Simulation summary

ScAgSnS4 (Imma), Se-on-S substitution (Se_{S}) (next to 1 Ag, 1 Sc and 2 Sn), 1 in every 16 substituted | optB88-vdW (remark: doubtful: it includes the strain energy of another functional's geometry) | substitution energy E_sub: 0.40 eV
HfTaB4 (P6/mmm), vanadium-on-Hf substitution, 1 in every 4 substituted | r²SCAN | DOS within ~0.4 eV of EF: 0.249 states/eV per atom | electron spin polarization in an energy window around EF: 12.58 %